Calculated properties

When a nitrogen-on-oxygen substitution in α-quartz silica (space group #154) (charge +1, spin 1, about C1 symmetry, nucleus: O with 2 Si at 1.58 to 1.64 Å, 2.69 Å from the atom with the most spin) is calculated with HSE06 (remark: HSE06, which gave the structure, may spread the hole too far), the isotropic ¹⁷O hyperfine constant A_iso is -0.65 MHz, the ¹⁷O dipolar hyperfine coupling T (A∥ = a_iso + 2T) is -2.52 MHz, the ¹⁷O quadrupole coupling constant is -5.32 MHz, the asymmetry parameter η is 0.22, the site spin magnetisation (Voronoi-cell integration) is 0.028 electrons and the PAW-sphere p spin population of the atom is 0.026 electrons.
We ran PBEsol on HSE06 geometries on a complex of an aluminum vacancy and a chlorine-on-oxygen substitution in sapphire (alumina) (charge +1, spin 1/2, about C1 symmetry, nucleus: O with 4 Al at 1.87 to 2.00 Å, 2.33 Å from the atom with the most spin) (remark: the ground state is unsure) and found that its isotropic ¹⁷O hyperfine constant A_iso is -9.76 MHz, its ¹⁷O dipolar hyperfine coupling T (A∥ = a_iso + 2T) is -11.4 MHz, its ¹⁷O quadrupole coupling constant is 2.14 MHz and its site spin magnetisation (Voronoi-cell integration) is 0.068 electrons.
We ran r2SCAN on HSE06 geometries on a complex of an oxygen vacancy and a tin-on-hafnium substitution in monoclinic hafnium oxide (space group #14) (charge -1, spin 1/2, on the O site with 3 Hf at a mean 2.08 Å, about C1 symmetry, nucleus: O with 3 Hf at 2.07 to 2.18 Å, 2.53 Å from the atom with the most spin) (remark: in a test radical the isotropic part was over 25% off the all-electron value) and found that its isotropic ¹⁷O hyperfine constant A_iso is -30.9 MHz and its ¹⁷O dipolar hyperfine coupling T (A∥ = a_iso + 2T) is -2.70 MHz.